{"compound": "KFeI4", "space_group": "P4/nbm, No. 125", "method": "r2SCAN+U", "magnetic moment per atom [μB per atom]": 0.00}
{"compound": "Gd3CrO6", "space_group": "R-3, No. 148", "method": "r2SCAN+U", "maximum on-site magnetic moment [μ_B]": 6.84, "volume magnetization μ0M [T]": 0.00, "energy of the lowest non-ferromagnetic order relative to the ferromagnetic state [meV per magnetic atom]": -10}
{"compound": "Lu2Ti2O5Se2", "space_group": "I4/mmm, No. 139", "system": "share: 14", "method": "PBE0 with 14% exact exchange", "PBE0 bandgap (14% HF exchange) [eV]": 1.17}
{"compound": "Ba2WO5", "space_group": "Pnma, No. 62", "method": "r2SCAN meta-GGA", "E_form [eV per atom]": -2.95}
{"compound": "ZrBr2", "space_group": "R3m, No. 160", "method": "diffusion Monte Carlo on cohesion (with LDA's fixed nodes)", "DMC cohesive energy [eV per atom]": 4.45}
{"compound": "As2S", "space_group": "I2_12_12_1, No. 24", "method": "HSE06 hybrid DFT", "computed electronic band gap [eV]": 0.69}
{"compound": "Cs2KScF6", "space_group": "Fm-3m, No. 225", "method": "DD-r2SCANH with spin-orbit coupling", "Eg^dir − Eg (DD-r2SCANH) [eV]": 0.01}
{"compound": "Bi2UO6", "space_group": "P-3m1, No. 164", "method": "r2SCAN+rVV10", "E_form [eV per atom]": -2.27}
{"compound": "NaSnS2", "space_group": "R-3m, No. 166", "method": "r2SCAN meta-GGA", "ρ [g/cm3]": 3.89, "energy relative to the most stable decomposition products [meV per atom]": 91, "crystal binding energy relative to isolated atoms [eV per atom]": 3.37, "total density of states (TDOS) at EF [per eV per atom]": 0.58}
{"compound": "Sr3CdCl8", "space_group": "R-3m, No. 166", "method": "vdW-DF3-opt2", "atomic volume [A^3/atom]": 26.6}
{"compound": "Li2AgPS4", "space_group": "I-42m, No. 121", "method": "r2SCAN meta-GGA", "E_form [eV per atom]": -0.81}
{"compound": "YCo3Si2", "space_group": "P6/mmm, No. 191", "method": "r2SCAN meta-GGA", "E_form [eV per atom]": -0.59}